1. otherwise H-terminated Si(001)-(2×1), reaction Si3H8(g) → Si2H5* + SiH3* (dissociative adsorption) at the two atoms of one dimer (bare Si and bare Si), periodic surface cell, 2.36 nm²: r2SCAN+rVV10 Si-Si distance at the transition state (a bond that the reaction forms, shorter of two) 2.65 Å, Si-Si distance at the transition state (a bond that the reaction forms, longer of two) 2.84 Å, TS bond length of the Si–Si bond that is cleaved 2.48 Å, lower-bound estimate of the transition structure's imaginary frequency 231 cm⁻¹